Simulation summary

Formula, Space group, System, Theory, Remark, Surface formation energy [J/m2]
thiospinel Sc₂MnS₄, -, (3 1 0)-oriented surface, r²SCAN, -, 0.76
orthorhombic Ta₃Ag₅F₂₀, Cmm2, (1 1 0)-oriented surface, r²SCAN, perhaps lowered by a distortion, 0.17
rhombohedral In₂BaTe₂, R3̄m, (011̄5)-oriented surface, r2SCAN+rVV10, -, 0.32
tetragonal Mo₂W₃Mg₅Sr₁₀O₃₀, I4/m, (1 0 0)-oriented surface, r²SCAN, -, 1.21
Dy2ZnTiO6, Pm, (100) surface, r²SCAN, -, 0.79
monoclinic PrK₂SbS₄, P2/c, (3 1 1̄)-oriented surface, r2SCAN+rVV10, -, 0.42
orthorhombic In₂Cu₂Pd₅, Cmmm, (0 0 1)-oriented surface, r²SCAN, -, 1.46
monoclinic Zn₂Ge₂AsP₃, C2, (2 0 1̄)-oriented surface, r²SCAN, -, 0.90
trigonal TiHgSe₂, P3̄m1, (0001)-oriented surface, r2SCAN+rVV10, -, 0.21
triclinic Tl₂Sb₂O₉P₂, P1̄, (1 1 0)-oriented surface, r²SCAN, -, 0.07
tetragonal Rh₅NiLa₈, I4̄, "(1 1 0)-oriented surface, spin-unpolarized", r²SCAN, -, 0.84
KMoSbO5, P21/c, (110) surface, r2SCAN+rVV10, -, 0.51